Simulation summary

Task: estimate the r2SCAN result for an isolated S impurity in rock-salt tantalum monocarbide.
Answer: heat of solution of S on C's site 1.15 eV, heat of solution of S on C's site at saturation 2.64 eV and change of volume by one atom of S on C's site 10.0 Å³